Crystal, Case, Method, Remark, "Energy of the transition state less that on the clean surface, both relative to the gas [eV]"
SiHCl₃* dissociating into SiCl₃* and H* on Ru/Si-terminated RuSi (CsCl type) (110) precovered with 6.2 CO per square nanometre, 0.97 nm² cell, rev-vdW-DF2, this method missed its lab check on clean surfaces' barriers; the clean surface's value is doubtful; DFT didn't follow the whole path, 0.17
reaction Ru(PhEt)(chd)* → Ru(cyclo[C(CH2CH2)CHCHCHCHCH])(chd)* + H* on Ru(10-15) precovered with 11.8 H per nm², "1.69 nm² cell, PhEt: ethylbenzene, chd: 1,3-cyclohexadiene", r2SCAN+rVV10//rev-vdW-DF2, the same calculation in rev-vdW-DF2 missed its lab check on clean surfaces' barriers, 2.10